{"compound": "AlGeNi", "space_group": "F-43m", "system": "+1.6% uniaxial deformation along [110]", "method": "HSEsol", "calculated band gap [eV]": 0.00}
{"compound": "Al2N4ScY", "space_group": "P2/m", "system": "+2.4% (001) biaxial strain", "method": "r²SCAN", "energy relative to the unstrained cell [meV/atom]": 18.80, "mean in-plane stress, positive in tension [GPa]": 11.60}